SiHCl3 adsorbed on CH3-terminated Si(111), with one CH3 on each top Si atom, 0.87 intact molecules per nm² by r2SCAN+rVV10 => shortest nonbonded distance from adsorbate Cl to surface H 3.10 Å, largest change in Si-Cl bond length on adsorption 0.001 Å, largest change in Si-H bond length on adsorption 0.000 Å
HCl on AlN(10-10) with full NH2 coverage of the top Al atoms and full H coverage of the top N atoms (one per atom), 1.08 intact molecules per nm² by r2SCAN+rVV10 (remark: at best metastable, as a reacted form is lower in r2SCAN+rVV10) => shortest nonbonded distance from adsorbate Cl to surface H 2.72 Å, largest change in Cl-H bond length on adsorption 0.005 Å